DFT results

formula; system; method; remark; result
W (110), bare; "reaction Hf(OtBu)4 → C16H35HfO4* + H* (by C-H scission; Hf(OtBu)4 = tetrakis(tert-butoxo)hafnium) at a full inhibitor layer of (dimethylamino)trimethylsilane (bound by SiMe3(NMe2) → SiC5H14N* + ½ H2; 2.0 per nm²), less one molecule per cell,, 1.48 nm² cell, gas at 10 Pa"; transition-state theory on r²SCAN+rVV10; "not checked against measurements; with estimated vibrations"; "E_a(from adsorbed state, 250 °C) in the Arrhenius rate law 0.40 eV; log10 of the first-order pre-exponential factor for reaction of the adsorbed species in s⁻¹ at 250 °C 9.7; log10 k_fwd (k_fwd in s⁻¹, adsorbed reactant) at 250 °C 5.9; log k_b (base 10, backward reaction, s⁻¹) at 250 °C 2.6; log10 γ (γ = reaction probability per collision) at 250 °C -3.2"
a-Al₂O₃ with 7.2 F/nm²; "reaction [C6H7N]* + MoO2Cl2 → [C6H7N]·MoO2Cl2 at a full inhibitor layer of aniline (bound by aniline → aniline*; 0.9 per nm²), 1.11 nm² cell, gas at 10 Pa"; transition-state theory on ωB97M-V//r²SCAN+rVV10; "not checked against measurements; one patch of a glass that a learned potential made; the slab has a lower form; with estimated vibrations"; "E_a(from adsorbed state, 400 °C) in the Arrhenius rate law 1.51 eV; log10 k_fwd (k_fwd in s⁻¹, adsorbed reactant) at 400 °C 1.9; log k_b (base 10, backward reaction, s⁻¹) at 400 °C 12.7; Arrhenius activation energy for desorption of the gaseous product at 400 °C 0.93 eV; base-10 logarithm of the product desorption rate constant in s⁻¹ at 400 °C 11.3; log10 γ (γ = reaction probability per collision) at 400 °C -10.1"
Ru (0001), bare; "reaction HfCp(NMe2)3 → C11H22HfN3* + H* (by C-H scission; HfCp(NMe2)3 = (cyclopentadienyl)tris(dimethylamido)hafnium) at a full inhibitor layer of HCOOH (bound by HCOOH → CHO2* + ½ H2; 7.6 per nm²), 1.57 nm² cell, gas at 10 Pa"; transition-state theory on optB88-vdW//r²SCAN+rVV10; "not checked against measurements; an unconfirmed saddle; the inhibitors move aside, over an unknown barrier; with estimated vibrations"; "E_a(from adsorbed state, 250 °C) in the Arrhenius rate law 1.04 eV; log10 k_fwd (k_fwd in s⁻¹, adsorbed reactant) at 250 °C -1.7; log10 γ (γ = reaction probability per collision) at 250 °C -10.3"
amorphous MoO₃ with an OH density of 4.1 nm⁻², as a model of native Mo oxide; reaction Ru(chd)(CO)3 → Ru(chd)(CO)2* + CO (Ru(chd)(CO)3 = tricarbonyl(1,3-cyclohexadiene)ruthenium), 1.46 nm² cell, gas at 10 Pa; transition-state theory on HSE06-D3(BJ)//r²SCAN+rVV10; "r2SCAN+rVV10 missed its lab check on sticking probabilities; an electron probably moves on adsorption; from a constrained structure, not a true saddle; one patch of a glass that a learned potential made; with estimated vibrations"; "E_a(from adsorbed state, 250 °C) in the Arrhenius rate law 1.05 eV; log10 k_fwd (k_fwd in s⁻¹, adsorbed reactant) at 250 °C 2.4"
amorphous SiO2 with 4.1 OH per nm²; "reaction [C2H2N3]* + Ru(tmm)(CO)3 → [C2H2N3]Ru(tmm)(CO)2* + CO (Ru(tmm)(CO)3 = tricarbonyl(trimethylenemethane)ruthenium) at a full inhibitor layer of 1,2,4-triazole (bound by triazole + OH* → C2H2N3* + H2O; 3.4 per nm²), 1.45 nm² cell, gas at 10 Pa"; transition-state theory on r²SCAN+rVV10; "not checked against measurements; an unconfirmed saddle; one patch of a glass that a learned potential made; the slab has a lower form; with estimated vibrations"; "E_a(from adsorbed state, 250 °C) in the Arrhenius rate law 1.80 eV; log10 of the first-order pre-exponential factor for reaction of the adsorbed species in s⁻¹ at 250 °C 11.9; log10 k_fwd (k_fwd in s⁻¹, adsorbed reactant) at 250 °C -5.4; log k_b (base 10, backward reaction, s⁻¹) at 250 °C 4.5; log10 γ (γ = reaction probability per collision) at 250 °C -18.3"
amorphous WO₃ with 4.1 OH/nm² (model of the native oxide on W); "reaction EtOH → OEt* + H* (by O-H scission; EtOH = ethanol), 1.46 nm² cell, gas at 10 Pa"; transition-state theory on r²SCAN+rVV10; "this method missed its lab check on sticking probabilities; one patch of a glass that a learned potential made; with estimated vibrations"; "E_a(from adsorbed state, 250 °C) in the Arrhenius rate law 1.06 eV; log10 of the first-order pre-exponential factor for reaction of the adsorbed species in s⁻¹ at 250 °C 13.5; log10 k_fwd (k_fwd in s⁻¹, adsorbed reactant) at 250 °C 3.3; log k_b (base 10, backward reaction, s⁻¹) at 250 °C 5.5; log10 of forward reaction events per site per second at 250 °C, disregarding the reverse reaction -1.4"
Cu (111), bare; reaction Co(CO)3(NO) → O* + C3CoNO3*, 0.88 nm² cell, gas at 10 Pa; transition-state theory on rev-vdW-DF2//r²SCAN+rVV10; "this method missed its lab check on sticking probabilities; with estimated vibrations"; "E_a(from adsorbed state, 250 °C) in the Arrhenius rate law 0.75 eV; log10 k_fwd (k_fwd in s⁻¹, adsorbed reactant) at 250 °C 6.7; log k_b (base 10, backward reaction, s⁻¹) at 250 °C -1.1; log10 of forward reaction events per site per second at 250 °C, disregarding the reverse reaction -3.0"
a-Si₃N₄ slab terminated by NH₂ (4.3 nm⁻²) and NH (4.3 nm⁻²); reaction N-H* + SiMe2(NMe2)2 → N-SiMe2(NMe2)* + HNMe2 (SiMe2(NMe2)2 = bis(dimethylamino)dimethylsilane), 1.16 nm² cell, gas at 10 Pa; transition-state theory on rev-vdW-DF2//r²SCAN+rVV10; "this method missed its lab check on sticking probabilities; its edge-sharing tetrahedra may be unusually reactive; one patch of a glass that a learned potential made; the slab has a lower form"; "E_a(from adsorbed state, 250 °C) in the Arrhenius rate law 1.38 eV; log10 k_fwd (k_fwd in s⁻¹, adsorbed reactant) at 250 °C -1.9; log k_b (base 10, backward reaction, s⁻¹) at 250 °C -3.7; log10 γ (γ = reaction probability per collision) at 250 °C -14.9"
Mo (110), bare; "reaction [C8H17S]* + Mo(CO)6 → [C8H17S]Mo(CO)5* + CO at a full inhibitor layer of 1-octanethiol (bound by OctSH → C8H17S* + ½ H2; 5.9 per nm²), 1.54 nm² cell, gas at 10 Pa"; transition-state theory on optB88-vdW//r²SCAN+rVV10; "not checked against measurements; a higher saddle may lie on the way; from a constrained structure, not a true saddle; the top may be a constrained point on the way into the layer; with estimated vibrations"; "E_a(from adsorbed state, 250 °C) in the Arrhenius rate law 3.84 eV; log10 k_fwd (k_fwd in s⁻¹, adsorbed reactant) at 250 °C -28.0; log10 γ (γ = reaction probability per collision) at 250 °C -40.8"
clean C54-TiSi₂(001) surface; "reaction Hf(NMe2)4 → Hf(NMe2)3* + NMe2* (Hf(NMe2)4 = tetrakis(dimethylamido)hafnium) at a full inhibitor layer of (dimethylamino)trimethylsilane (bound by SiMe3(NMe2) → SiC3H9* + C2H6N*; 1.3 per nm²), less one molecule per cell,, 1.57 nm² cell, gas at 10 Pa"; transition-state theory on rev-vdW-DF2//r²SCAN+rVV10; "not checked against measurements; the slab has a lower form; with estimated vibrations"; "E_a(from adsorbed state, 250 °C) in the Arrhenius rate law 0.24 eV; log10 k_fwd (k_fwd in s⁻¹, adsorbed reactant) at 250 °C 10.8; log k_b (base 10, backward reaction, s⁻¹) at 250 °C 8.2; log10 of forward reaction events per site per second at 250 °C, disregarding the reverse reaction 4.1"
a-HfO₂ (6.7 OH/nm²); "reaction [C6H5N]H* + Hf(NEtMe)4 → [C6H5N]Hf(NEtMe)3* + HNEtMe (Hf(NEtMe)4 = tetrakis(ethylmethylamido)hafnium) at a full inhibitor layer of aniline (bound by aniline + OH* → C6H6N* + H2O; 4.2 per nm²), less one molecule per cell,, 1.19 nm² cell, gas at 10 Pa"; transition-state theory on r²SCAN+rVV10; "not checked against measurements; crowded by its periodic images; one patch of a glass that a learned potential made; with estimated vibrations"; "E_a(from adsorbed state, 250 °C) in the Arrhenius rate law 1.05 eV; log10 of the first-order pre-exponential factor for reaction of the adsorbed species in s⁻¹ at 250 °C 12.9; log10 k_fwd (k_fwd in s⁻¹, adsorbed reactant) at 250 °C 2.8"
Cu₂O(100) with 5.6×10¹⁴ cm⁻² bridging OH (copper native oxide model); "reaction [C2H5O]* + HfCl4 → Cl* + [C2H5O]HfCl3 at a full inhibitor layer of ethanol (bound by EtOH + OH* → C2H5O* + H2O; 5.6 per nm²), 1.43 nm² cell, gas at 10 Pa"; transition-state theory on HSE06-D3(BJ)//r²SCAN+rVV10; "not checked against measurements; a higher saddle may lie on the way; an unconfirmed saddle; with estimated vibrations"; "E_a(from adsorbed state, 250 °C) in the Arrhenius rate law 0.76 eV; log10 k_fwd (k_fwd in s⁻¹, adsorbed reactant) at 250 °C 5.2; log10 γ (γ = reaction probability per collision) at 250 °C -8.0"
a-Ta₂O₅ (4.7 OH/nm²); "reaction C2H3O2* + H2O → AcOH + OH* at a full inhibitor layer of acetic acid (bound by AcOH + OH* → C2H3O2* + H2O; 3.9 per nm²), 1.27 nm² cell, gas at 10 Pa"; transition-state theory on r²SCAN+rVV10; "this method missed its lab check on layers' densities and losses; includes a rearrangement of the surface; one patch of a glass that a learned potential made; the reference surface relaxed to a lower form; the slab has a lower form"; "E_a(from adsorbed state, 250 °C) in the Arrhenius rate law 0.18 eV; log10 of the first-order pre-exponential factor for reaction of the adsorbed species in s⁻¹ at 250 °C 12.6; log10 k_fwd (k_fwd in s⁻¹, adsorbed reactant) at 250 °C 10.9"
pristine (100) surface of TiN; "reaction [C5H7O2]* + Mo(PhEt)2 → [C5H7O2]Mo(PhEt)* + PhEt (Mo(PhEt)2 = bis(ethylbenzene)molybdenum) at a full inhibitor layer of acetylacetone (enol) (bound by Hacac → C5H7O2* + ½ H2; 3.4 per nm²), 1.78 nm² cell, gas at 10 Pa"; transition-state theory on rev-vdW-DF2//r²SCAN+rVV10; "not checked against measurements; a higher saddle may lie on the way; from a constrained structure, not a true saddle; with estimated vibrations"; "E_a(from adsorbed state, 250 °C) in the Arrhenius rate law 4.38 eV; log10 k_fwd (k_fwd in s⁻¹, adsorbed reactant) at 250 °C -29.4; log10 γ (γ = reaction probability per collision) at 250 °C -43.2"
a-TiO₂ (4.1 OH/nm²); "reaction O-H* + TiCl4 → O-TiCl3* + HCl at a full inhibitor layer of acetic acid (bound by AcOH + OH* → C2H3O2* + H2O; 4.1 per nm²), less one molecule per cell,, 1.46 nm² cell, gas at 10 Pa"; transition-state theory on rev-vdW-DF2//r²SCAN+rVV10; "not checked against measurements; one patch of a glass that a learned potential made; with estimated vibrations"; "E_a(from adsorbed state, 250 °C) in the Arrhenius rate law 0.31 eV; log10 k_fwd (k_fwd in s⁻¹, adsorbed reactant) at 250 °C 10.1; log k_b (base 10, backward reaction, s⁻¹) at 250 °C 9.2; log10 γ (γ = reaction probability per collision) at 250 °C -1.1"
native cobalt oxide, modelled as wurtzite CoO(0001) with 5.7 bridging OH/nm²; "reaction [C2H3O2]* + Hf(NMe2)4 → NMe2* + [C2H3O2]Hf(NMe2)3* (Hf(NMe2)4 = tetrakis(dimethylamido)hafnium) at a full inhibitor layer of acetic acid (bound by AcOH + OH* → C2H3O2* + H2O; 5.7 per nm²), 1.40 nm² cell, gas at 10 Pa"; transition-state theory on r²SCAN+rVV10; "not checked against measurements; an unconfirmed saddle; with estimated vibrations"; "E_a(from adsorbed state, 250 °C) in the Arrhenius rate law 1.42 eV; log10 of the first-order pre-exponential factor for reaction of the adsorbed species in s⁻¹ at 250 °C 9.9; log10 k_fwd (k_fwd in s⁻¹, adsorbed reactant) at 250 °C -3.8; log k_b (base 10, backward reaction, s⁻¹) at 250 °C 5.5; log10 of forward reaction events per site per second at 250 °C, disregarding the reverse reaction -14.3"